Computed values

Q: What does PBEsol give for BiSc4Te2Se (I4/mmm)?
A: The electronic DOS in a window of about ±0.4 eV centered on the Fermi energy is 0.602 states/eV per atom and the mixing energy relative to Sc4BiTe3 and Sc4BiSe3 in the I4/mmm structure is 13.90 meV atom⁻¹.

Task: estimate the PBEsol result for a neutral strontium self-interstitial in Al7Sr2Si (P-4m2) (supercell of 40 atoms).
Answer: electronic DOS in a window of about ±0.4 eV centered on the Fermi energy 0.364 states/eV per atom

Q: What does LDA give for Ti2Hf2CN3 (P4/mmm)?
A: The electronic DOS in a window of about ±0.4 eV centered on the Fermi energy is 0.366 states/eV per atom.

Q: What does r2SCAN+SOC give for Pd4La2Sb3As (P-4m2)?
A: The electronic DOS in a window of about ±0.4 eV centered on the Fermi energy is 0.371 states/eV per atom.

Task: estimate the PBEsol result for substitutional fluorine on the carbon site (site 3 of 3) in Cr3Ta4C7 (R3) (F doping level: 7.14%).
Answer: electronic DOS in a window of about ±0.4 eV centered on the Fermi energy 0.496 states/eV per atom, spin polarization near the Fermi level 15.76 %, M_tot per cell 7.126 Bohr magnetons and maximum site-projected spin moment 1.531 Bohr magnetons

Q: What does r2SCAN+SOC give for Au3PtY4 (Pmm2)?
A: The electronic DOS in a window of about ±0.4 eV centered on the Fermi energy is 0.609 states/eV per atom.

Q: What does HSE12s give for Sn4Sb3Te (Cmmm)?
A: The electronic DOS in a window of about ±0.4 eV centered on the Fermi energy is 0.418 states/eV per atom.

Q: What does r2SCAN+D3(BJ) give for the neutral oxygen vacancy in NbCu6O8 (Fm-3m) (supercell of 30 atoms)?
A: The electronic DOS in a window of about ±0.4 eV centered on the Fermi energy is 0.402 states/eV per atom.

Task: estimate the HISS result for Pd4CaP2 (P42/mnm).
Answer: electronic DOS in a window of about ±0.4 eV centered on the Fermi energy 0.400 states/eV per atom

Q: What does HSE06 give for a neutral platinum antisite on the copper site (next to 8 Cu, 3 Ni and 1 Pt) in Cu6NiPt (C2/m) (supercell of 32 atoms)?
A: The electronic DOS in a window of about ±0.4 eV centered on the Fermi energy is 0.288 states/eV per atom.

Q: What does r²SCAN give for As substituting for Sb in Ni2SnSb (Pmmn) (1 in 8)?
A: The electronic DOS in a window of about ±0.4 eV centered on the Fermi energy is 0.474 states/eV per atom.

Task: estimate the r2SCAN+rVV10 result for substitutional tungsten on the iron site in L10 FeNi (1 out of 16).
Answer: electronic DOS in a window of about ±0.4 eV centered on the Fermi energy 0.592 states/eV per atom, spin polarization near the Fermi level -44.49 %, M_tot per cell 51.2 Bohr magnetons and maximum site-projected spin moment 3.036 Bohr magnetons

Task: estimate the r²SCAN result for substitutional sulfur on the selenium site (site 1 of 2) in ScSe (P63/mmc) (1 out of 16).
Answer: electronic DOS in a window of about ±0.4 eV centered on the Fermi energy 0.462 states/eV per atom

Task: estimate the HSE06 result for substitutional gold on the palladium site (site 3 of 4) in Pd9PtNb2 (P4/mmm) (1 out of 18).
Answer: electronic DOS in a window of about ±0.4 eV centered on the Fermi energy 0.403 states/eV per atom

Task: estimate the LDA result for Ti6Ge2Pt (P-62m).
Answer: electronic DOS in a window of about ±0.4 eV centered on the Fermi energy 1.059 states/eV per atom

Q: What does HSEsol+SOC give for Nb2W2S5Se3 (Cm)?
A: The electronic DOS in a window of about ±0.4 eV centered on the Fermi energy is 0.286 states/eV per atom.

Q: What does optB88-vdW give for Sn3CoFe2 (Cmmm)?
A: The electronic DOS in a window of about ±0.4 eV centered on the Fermi energy is 0.887 states/eV per atom, the spin polarization near the Fermi level is -45.00 % and the maximum site-projected spin moment is 1.466 Bohr magnetons.

Q: What does r²SCAN give for Ga4Zn3AgY2 (P-4m2)?
A: The electronic DOS in a window of about ±0.4 eV centered on the Fermi energy is 0.324 states/eV per atom.

Task: estimate the r²SCAN result for AlCuCo4Ni6 (Imm2).
Answer: electronic DOS in a window of about ±0.4 eV centered on the Fermi energy 0.791 states/eV per atom, spin polarization near the Fermi level -61.57 % and maximum site-projected spin moment 1.955 Bohr magnetons

Task: estimate the HSEsol result for the neutral indium vacancy in In2ZnMg6 (P-62m) (supercell of 27 atoms).
Answer: electronic DOS in a window of about ±0.4 eV centered on the Fermi energy 0.321 states/eV per atom

Q: What does MVS give for ZnHf3O (Cmcm)?
A: The electronic DOS in a window of about ±0.4 eV centered on the Fermi energy is 0.472 states/eV per atom.

Q: What does HSE06 give for P substituting for C (site 1 of 6) in TiHf4NbC6 (P3m1) (1 in 24) (remark: doubtful)?
A: The electronic DOS in a window of about ±0.4 eV centered on the Fermi energy is 0.145 states/eV per atom.

Q: What does HISS give for Yb5Si3 (P63/mcm)?
A: The electronic DOS in a window of about ±0.4 eV centered on the Fermi energy is 0.748 states/eV per atom.

Q: What does PBEsol give for a neutral niobium antisite on the zirconium site (site 1 of 2) in NbZr2HfN4 (I-4m2) (supercell of 32 atoms)?
A: The electronic DOS in a window of about ±0.4 eV centered on the Fermi energy is 0.387 states/eV per atom.